Calculated properties

cassiterite (tin dioxide), vacant tin site, charge -3, spin 1/2, about C1 symmetry, nucleus: Sn with 6 O at 1.93 to 2.12 Å, 2.1 Å from the atom with the most spin by r2SCAN on HSE06 geometries (remark: the isotropic part lacks core polarization) → Fermi contact term of the ¹¹⁹Sn hyperfine interaction 180 MHz, anisotropic part (A∥ − a)/2 of the ¹¹⁹Sn hyperfine interaction 5.98 MHz